Computed values

According to PBE+D3(BJ), NaAgO [P4/nmm, tetragonal] (remark: doubtful: it includes the strain energy of another functional's geometry) has an energy per atom referenced to the F-43m atomic arrangement of -28.62 meV/atom. At the r2SCAN level, KEuHfNbO₆ [P4/nmm, tetragonal] (remark: doubtful: it includes the strain energy of another functional's geometry) shows an energy per atom referenced to the F-43m atomic arrangement of 15.08 meV/atom. According to HSE06, InAlSb₂ [P-4m2, tetragonal] (remark: doubtful: it includes the strain energy of another functional's geometry) has an energy per atom referenced to the F-43m atomic arrangement of -8.027 meV/atom. According to optB86b-vdW, LuPtBi [P-43m] (remark: doubtful: it includes the strain energy of another functional's geometry) has an energy per atom referenced to the F-43m atomic arrangement of 225.4 meV/atom. According to SevenNet-0 (machine-learned potential), ZrPtSi [P4₂/mmc, tetragonal] has an energy per atom referenced to the F-43m atomic arrangement of 218.2 meV/atom. At the HSE06 level, LiZnN [P42/mmc] (remark: doubtful: it includes the strain energy of another functional's geometry) shows an energy per atom referenced to the F-43m atomic arrangement of 104.3 meV/atom. At the PBE level, BaSrZrSnO₆ [P4₂/mmc, tetragonal] (remark: doubtful: it includes the strain energy of another functional's geometry) shows an energy per atom referenced to the F-43m atomic arrangement of 8.079 meV/atom. According to PBEsol, PtPdSi [P-43m] (remark: doubtful: it includes the strain energy of another functional's geometry) has an energy per atom referenced to the F-43m atomic arrangement of 11.20 meV/atom. At the LAK level, KSrHfBiO₆ [P4₂/mmc, tetragonal] (remark: doubtful: it includes the strain energy of another functional's geometry) shows an energy per atom referenced to the F-43m atomic arrangement of 17.78 meV/atom. According to PET-OMat-S (machine-learned potential), LiCuS [P4₂/mmc, tetragonal] has an energy per atom referenced to the F-43m atomic arrangement of 17.34 meV/atom. At the PBEsol level, BaSrRuTiO6 [P42/mmc] (remark: doubtful: it includes the strain energy of another functional's geometry) shows an energy per atom referenced to the F-43m atomic arrangement of 1.721 meV/atom.